DFT results

[r2SCAN + T-matrix and Boltzmann transport] cubic BAs (space group F-43m), interstitial Li, charge +1, no free-carrier scattering, 1e20 defects/cm³ (remark: this method missed its lab check on dopants that give free carriers): mean phonon-defect scattering rate from the force-constant change alone (1.5 THz) = 0.028 ns⁻¹, mean phonon-defect scattering rate from the force-constant change alone (2 THz) = 0.097 ns⁻¹, mean phonon-defect scattering rate from the force-constant change alone (3 THz) = 0.65 ns⁻¹, mean phonon-defect scattering rate from the force-constant change alone (4 THz) = 4.3 ns⁻¹, mean phonon-defect scattering rate from the force-constant change alone (6 THz) = 32 ns⁻¹, mean phonon-defect scattering rate from the force-constant change alone (8 THz) = 29 ns⁻¹
[r2SCAN + T-matrix and Boltzmann transport] zinc-blende SiC, substitutional oxygen on the carbon site, +2 charge state, 1 × 10²⁰ defects per cm³, excluding phonon scattering by free carriers (remark: this method missed its lab check on dopants that give free carriers; the defect's scattering is probably a little low): mean phonon-defect scattering rate from the force-constant change alone (2 THz) = 0.17 ns⁻¹, mean phonon-defect scattering rate from the force-constant change alone (3 THz) = 1.1 ns⁻¹, mean phonon-defect scattering rate from the force-constant change alone (4 THz) = 5.9 ns⁻¹, mean phonon-defect scattering rate from the force-constant change alone (6 THz) = 250 ns⁻¹, mean phonon-defect scattering rate from the force-constant change alone (8 THz) = 64 ns⁻¹, mean phonon-defect scattering rate from the force-constant change alone (12 THz) = 93 ns⁻¹
[HSE06 (partly with r2SCAN force constants) + T-matrix and Boltzmann transport] α-GaN, substitutional molybdenum on the gallium site, +3 charge state, 1 × 10²⁰ defects per cm³, excluding phonon scattering by free carriers (remark: the same calculation in r2SCAN missed its lab check on dopants that give free carriers; the defect's scattering is probably a little low; from a small supercell, whose images affect the defect strongly): mean phonon-defect scattering rate from the force-constant change alone (1 THz) = 0.064 ns⁻¹, mean phonon-defect scattering rate from the force-constant change alone (1.5 THz) = 0.34 ns⁻¹, mean phonon-defect scattering rate from the force-constant change alone (2 THz) = 1.1 ns⁻¹, mean phonon-defect scattering rate from the force-constant change alone (3 THz) = 6.9 ns⁻¹, mean phonon-defect scattering rate from the force-constant change alone (4 THz) = 35 ns⁻¹, mean phonon-defect scattering rate from the force-constant change alone (6 THz) = 93 ns⁻¹
[HSE06 (partly with r2SCAN force constants) + T-matrix and Boltzmann transport] BN (space group F-43m), substitutional carbon on the nitrogen site, -1 charge state, 1 × 10²⁰ defects per cm³, excluding phonon scattering by free carriers (remark: the same calculation in r2SCAN missed its lab check on dopants that give free carriers; the defect's scattering is probably a little low): mean phonon-defect scattering rate from the force-constant change alone (3 THz) = 0.00092 ns⁻¹, mean phonon-defect scattering rate from the force-constant change alone (4 THz) = 0.0035 ns⁻¹, mean phonon-defect scattering rate from the force-constant change alone (6 THz) = 0.023 ns⁻¹, mean phonon-defect scattering rate from the force-constant change alone (8 THz) = 0.081 ns⁻¹, mean phonon-defect scattering rate from the force-constant change alone (12 THz) = 0.46 ns⁻¹, mean phonon-defect scattering rate from the force-constant change alone (16 THz) = 2.6 ns⁻¹
[PBEsol (partly with r2SCAN force constants) + T-matrix and Boltzmann transport] ZnInGaO4 (space group R3m), substitutional beryllium on the indium site, ordered approximant, charge state q = -1, with Be off-centering, 1 x 10^20 defects per cm³, electron–phonon scattering not included (remark: the same calculation in r2SCAN missed its lab check on dopants that give free carriers; the defect's scattering is probably a little low; the real, disordered material conducts heat much less well): mean phonon-defect scattering rate from the force-constant change alone (0.5 THz) = 0.024 ns⁻¹, mean phonon-defect scattering rate from the force-constant change alone (1 THz) = 0.39 ns⁻¹, mean phonon-defect scattering rate from the force-constant change alone (1.5 THz) = 2.2 ns⁻¹, mean phonon-defect scattering rate from the force-constant change alone (2 THz) = 27 ns⁻¹, mean phonon-defect scattering rate from the force-constant change alone (3 THz) = 71 ns⁻¹, mean phonon-defect scattering rate from the force-constant change alone (4 THz) = 77 ns⁻¹
[HSE06 (partly with r2SCAN force constants) + T-matrix and Boltzmann transport] wurtzite BeO (space group P63mc), substitutional silicon on the beryllium site, +2 charge state, 1 × 10²⁰ defects per cm³, excluding phonon scattering by free carriers (remark: the same calculation in r2SCAN missed its lab check on dopants that give free carriers; the defect's scattering is probably a little low): mean phonon-defect scattering rate from the force-constant change alone (3 THz) = 0.12 ns⁻¹, mean phonon-defect scattering rate from the force-constant change alone (4 THz) = 0.44 ns⁻¹, mean phonon-defect scattering rate from the force-constant change alone (6 THz) = 2.4 ns⁻¹, mean phonon-defect scattering rate from the force-constant change alone (8 THz) = 8.5 ns⁻¹, mean phonon-defect scattering rate from the force-constant change alone (12 THz) = 58 ns⁻¹, mean phonon-defect scattering rate from the force-constant change alone (16 THz) = 170 ns⁻¹
[PBEsol (partly with r2SCAN force constants) + T-matrix and Boltzmann transport] rock-salt MgO, interstitial carbon atom, defect conc. 1E20/cm³, zero charge, 2 unpaired e⁻ (remark: the same calculation in r2SCAN missed its lab check; leaves out scattering by the defect's spin or reorientation): mean phonon-defect scattering rate from the force-constant change alone (2 THz) = 8.2 ns⁻¹, mean phonon-defect scattering rate from the force-constant change alone (3 THz) = 57 ns⁻¹, mean phonon-defect scattering rate from the force-constant change alone (4 THz) = 180 ns⁻¹, mean phonon-defect scattering rate from the force-constant change alone (6 THz) = 180 ns⁻¹, mean phonon-defect scattering rate from the force-constant change alone (8 THz) = 190 ns⁻¹, mean phonon-defect scattering rate from the force-constant change alone (12 THz) = 220 ns⁻¹
[HSE06 (partly with r2SCAN force constants) + T-matrix and Boltzmann transport] cubic InP (space group F-43m), substitutional lead on the indium site, +1 charge state, 1 × 10²⁰ defects per cm³, excluding phonon scattering by free carriers (remark: the same calculation in r2SCAN missed its lab check on dopants that give free carriers; the defect's scattering is probably a little low): mean phonon-defect scattering rate from the force-constant change alone (0.5 THz) = 0.0019 ns⁻¹, mean phonon-defect scattering rate from the force-constant change alone (1 THz) = 0.044 ns⁻¹, mean phonon-defect scattering rate from the force-constant change alone (1.5 THz) = 0.56 ns⁻¹, mean phonon-defect scattering rate from the force-constant change alone (2 THz) = 8.4 ns⁻¹, mean phonon-defect scattering rate from the force-constant change alone (3 THz) = 4.9 ns⁻¹
[HSE06 (partly with r2SCAN force constants) + T-matrix and Boltzmann transport] β-Si3N4 (space group P63/m), substitutional magnesium on the silicon site, -2 charge state, 1 × 10²⁰ defects per cm³, excluding phonon scattering by free carriers (remark: the same calculation in r2SCAN missed its lab check on dopants that give free carriers; the defect's scattering is probably a little low; this method makes the pure crystal's conductivity far too high): mean phonon-defect scattering rate from the force-constant change alone (2 THz) = 0.68 ns⁻¹, mean phonon-defect scattering rate from the force-constant change alone (3 THz) = 9.5 ns⁻¹, mean phonon-defect scattering rate from the force-constant change alone (4 THz) = 16 ns⁻¹, mean phonon-defect scattering rate from the force-constant change alone (6 THz) = 160 ns⁻¹, mean phonon-defect scattering rate from the force-constant change alone (8 THz) = 170 ns⁻¹, mean phonon-defect scattering rate from the force-constant change alone (12 THz) = 120 ns⁻¹
[PBEsol (partly with r2SCAN force constants) + T-matrix and Boltzmann transport] alpha-Al2O3 (space group R-3c), substitutional antimony on the aluminum site, +2 charge state, 1 × 10²⁰ defects per cm³, excluding phonon scattering by free carriers (remark: the same calculation in r2SCAN missed its lab check on dopants that give free carriers; the defect's scattering is probably a little low): mean phonon-defect scattering rate from the force-constant change alone (2 THz) = 0.19 ns⁻¹, mean phonon-defect scattering rate from the force-constant change alone (3 THz) = 1.1 ns⁻¹, mean phonon-defect scattering rate from the force-constant change alone (4 THz) = 4.0 ns⁻¹, mean phonon-defect scattering rate from the force-constant change alone (6 THz) = 30 ns⁻¹, mean phonon-defect scattering rate from the force-constant change alone (8 THz) = 79 ns⁻¹, mean phonon-defect scattering rate from the force-constant change alone (12 THz) = 140 ns⁻¹
[r2SCAN + T-matrix and Boltzmann transport] m-HfO2, substitutional sodium on the hafnium site, -3 charge state, 1 × 10²⁰ defects per cm³, excluding phonon scattering by free carriers (remark: this method missed its lab check on dopants that give free carriers; the defect's scattering is probably a little low; the host's anharmonic force constants fit less well than usual): mean phonon-defect scattering rate from the force-constant change alone (1.5 THz) = 7.7 ns⁻¹, mean phonon-defect scattering rate from the force-constant change alone (2 THz) = 46 ns⁻¹, mean phonon-defect scattering rate from the force-constant change alone (3 THz) = 110 ns⁻¹, mean phonon-defect scattering rate from the force-constant change alone (4 THz) = 86 ns⁻¹, mean phonon-defect scattering rate from the force-constant change alone (6 THz) = 110 ns⁻¹, mean phonon-defect scattering rate from the force-constant change alone (8 THz) = 100 ns⁻¹
[PBEsol (partly with r2SCAN force constants) + T-matrix and Boltzmann transport] monoclinic Ga2O3, substitutional iron on the gallium site, defect density 1e20 cm⁻³, oct. Ga site, charge state 0, 2S = 5 (remark: the same calculation in r2SCAN missed its lab check; leaves out scattering by the defect's spin or reorientation; the change in the bonds probably reaches beyond the atoms calculated; the longest shear waves are probably too slow): mean phonon-defect scattering rate from the force-constant change alone (1 THz) = 0.018 ns⁻¹
[HSE06 (partly with r2SCAN force constants) + T-matrix and Boltzmann transport] w-AlN, interstitial zinc atom, +2 charge state, 1 × 10²⁰ defects per cm³, excluding phonon scattering by free carriers (remark: the same calculation in r2SCAN missed its lab check on dopants that give free carriers; the defect's scattering is probably a little low): mean phonon-defect scattering rate from the force-constant change alone (2 THz) = 0.34 ns⁻¹, mean phonon-defect scattering rate from the force-constant change alone (3 THz) = 2.9 ns⁻¹, mean phonon-defect scattering rate from the force-constant change alone (4 THz) = 23 ns⁻¹, mean phonon-defect scattering rate from the force-constant change alone (6 THz) = 79 ns⁻¹, mean phonon-defect scattering rate from the force-constant change alone (8 THz) = 150 ns⁻¹, mean phonon-defect scattering rate from the force-constant change alone (12 THz) = 200 ns⁻¹
[r2SCAN + T-matrix and Boltzmann transport] zinc-blende Ge0.5Si0.5 (space group F-43m), substitutional beryllium on the germanium site, ordered model, q = -2, n_def = 1×10²⁰ cm⁻³, without phonon-carrier scattering (remark: this method missed its lab check on dopants that give free carriers; the real, disordered material conducts heat much less well): mean phonon-defect scattering rate from the force-constant change alone (0.5 THz) = 0.0031 ns⁻¹, mean phonon-defect scattering rate from the force-constant change alone (1 THz) = 0.049 ns⁻¹, mean phonon-defect scattering rate from the force-constant change alone (1.5 THz) = 0.26 ns⁻¹, mean phonon-defect scattering rate from the force-constant change alone (2 THz) = 1.0 ns⁻¹, mean phonon-defect scattering rate from the force-constant change alone (3 THz) = 9.9 ns⁻¹, mean phonon-defect scattering rate from the force-constant change alone (4 THz) = 10 ns⁻¹
[HSE06 (partly with r2SCAN force constants) + T-matrix and Boltzmann transport] zinc-blende BP (space group F-43m), Ga on B's site, neutral, 1e20 defects/cm³ (remark: the same calculation in r2SCAN missed its lab check): mean phonon-defect scattering rate from the force-constant change alone (1.5 THz) = 0.020 ns⁻¹, mean phonon-defect scattering rate from the force-constant change alone (2 THz) = 0.064 ns⁻¹, mean phonon-defect scattering rate from the force-constant change alone (3 THz) = 0.35 ns⁻¹, mean phonon-defect scattering rate from the force-constant change alone (4 THz) = 1.3 ns⁻¹, mean phonon-defect scattering rate from the force-constant change alone (6 THz) = 16 ns⁻¹, mean phonon-defect scattering rate from the force-constant change alone (8 THz) = 95 ns⁻¹
[PBEsol (partly with r2SCAN force constants) + T-matrix and Boltzmann transport] zinc-blende GaP (space group F-43m), W on Ga's site, charge +1, 2 unpaired electrons, no free-carrier scattering, 1e20 defects/cm³ (remark: the same calculation in r2SCAN missed its lab check on dopants that give free carriers; the defect's scattering is probably a little low; leaves out scattering by the defect's spin or reorientation; from a small supercell, whose images affect the defect strongly): mean phonon-defect scattering rate from the force-constant change alone (0.5 THz) = 0.0074 ns⁻¹, mean phonon-defect scattering rate from the force-constant change alone (1 THz) = 0.15 ns⁻¹, mean phonon-defect scattering rate from the force-constant change alone (1.5 THz) = 1.2 ns⁻¹, mean phonon-defect scattering rate from the force-constant change alone (2 THz) = 7.3 ns⁻¹, mean phonon-defect scattering rate from the force-constant change alone (3 THz) = 37 ns⁻¹
[r2SCAN + T-matrix and Boltzmann transport] zinc-blende GaAs, substitutional cobalt on the gallium site, 1 × 10^20 defects per cm^3, each with charge -1 and 3 unpaired electrons, no phonon scattering by free carriers (remark: this method missed its lab check on dopants that give free carriers; the defect's scattering is probably a little low; leaves out scattering by the defect's spin or reorientation; the change in the bonds probably reaches beyond the atoms calculated): mean phonon-defect scattering rate from the force-constant change alone (0.5 THz) = 0.0079 ns⁻¹, mean phonon-defect scattering rate from the force-constant change alone (1 THz) = 0.15 ns⁻¹, mean phonon-defect scattering rate from the force-constant change alone (1.5 THz) = 0.99 ns⁻¹, mean phonon-defect scattering rate from the force-constant change alone (2 THz) = 5.6 ns⁻¹, mean phonon-defect scattering rate from the force-constant change alone (3 THz) = 5.9 ns⁻¹, mean phonon-defect scattering rate from the force-constant change alone (4 THz) = 2.2 ns⁻¹
[PBEsol (partly with r2SCAN force constants) + T-matrix and Boltzmann transport] diamond cubic Si (space group Fd-3m), tantalum on a lattice site, off-centre Ta configuration, q = +1, n_def = 1 × 10^20 cm^-3, phonon–electron scattering omitted (remark: the same calculation in r2SCAN missed its lab check on dopants that give free carriers; from a small supercell, whose images affect the defect strongly): mean phonon-defect scattering rate from the force-constant change alone (1 THz) = 0.28 ns⁻¹, mean phonon-defect scattering rate from the force-constant change alone (1.5 THz) = 1.6 ns⁻¹, mean phonon-defect scattering rate from the force-constant change alone (2 THz) = 6.4 ns⁻¹, mean phonon-defect scattering rate from the force-constant change alone (3 THz) = 140 ns⁻¹, mean phonon-defect scattering rate from the force-constant change alone (4 THz) = 120 ns⁻¹, mean phonon-defect scattering rate from the force-constant change alone (6 THz) = 110 ns⁻¹
[HSE06 (partly with r2SCAN force constants) + T-matrix and Boltzmann transport] zinc-blende InAs (space group F-43m), Zr on In's site, charge +1, no free-carrier scattering, 1e20 defects/cm³ (remark: the same calculation in r2SCAN missed its lab check on dopants that give free carriers; the defect's scattering is probably a little low): mean phonon-defect scattering rate from the force-constant change alone (0.5 THz) = 0.14 ns⁻¹, mean phonon-defect scattering rate from the force-constant change alone (1 THz) = 4.1 ns⁻¹, mean phonon-defect scattering rate from the force-constant change alone (1.5 THz) = 34 ns⁻¹, mean phonon-defect scattering rate from the force-constant change alone (2 THz) = 37 ns⁻¹
[HSE06 (partly with r2SCAN force constants) + T-matrix and Boltzmann transport] cubic diamond (C), platinum on a lattice site, net charge +1, 1 unpaired e⁻, 1E20 defects/cc, free-carrier scattering omitted (remark: the same calculation in r2SCAN missed its lab check on dopants that give free carriers; leaves out scattering by the defect's spin or reorientation; rough, as its electronic state depends on the k-points; the force constants are rough): mean phonon-defect scattering rate from the force-constant change alone (4 THz) = 4.5 ns⁻¹, mean phonon-defect scattering rate from the force-constant change alone (6 THz) = 47 ns⁻¹, mean phonon-defect scattering rate from the force-constant change alone (8 THz) = 440 ns⁻¹, mean phonon-defect scattering rate from the force-constant change alone (12 THz) = 160 ns⁻¹, mean phonon-defect scattering rate from the force-constant change alone (16 THz) = 140 ns⁻¹, mean phonon-defect scattering rate from the force-constant change alone (24 THz) = 110 ns⁻¹
[PBEsol (partly with r2SCAN force constants) + T-matrix and Boltzmann transport] cubic AlAs, substitutional oxygen on the arsenic site, off-centre O configuration, q = -1, n_def = 1 × 10^20 cm^-3, phonon–electron scattering omitted (remark: the same calculation in r2SCAN missed its lab check on dopants that give free carriers; the defect's scattering is probably a little low): mean phonon-defect scattering rate from the force-constant change alone (0.5 THz) = 0.058 ns⁻¹, mean phonon-defect scattering rate from the force-constant change alone (1 THz) = 1.2 ns⁻¹, mean phonon-defect scattering rate from the force-constant change alone (1.5 THz) = 12 ns⁻¹, mean phonon-defect scattering rate from the force-constant change alone (2 THz) = 62 ns⁻¹, mean phonon-defect scattering rate from the force-constant change alone (3 THz) = 110 ns⁻¹, mean phonon-defect scattering rate from the force-constant change alone (4 THz) = 120 ns⁻¹
[r2SCAN + T-matrix and Boltzmann transport] c-In2O3, substitutional antimony on the indium site, indium site of S6 point symmetry, charge q = +2, scattering from mobile carriers omitted, [defect] = 1 × 10²⁶ m⁻³ (remark: this method missed its lab check on dopants that give free carriers; the defect's scattering is probably a little low): mean phonon-defect scattering rate from the force-constant change alone (0.5 THz) = 0.0060 ns⁻¹, mean phonon-defect scattering rate from the force-constant change alone (1 THz) = 0.098 ns⁻¹, mean phonon-defect scattering rate from the force-constant change alone (1.5 THz) = 0.53 ns⁻¹, mean phonon-defect scattering rate from the force-constant change alone (2 THz) = 1.8 ns⁻¹, mean phonon-defect scattering rate from the force-constant change alone (3 THz) = 17 ns⁻¹, mean phonon-defect scattering rate from the force-constant change alone (4 THz) = 44 ns⁻¹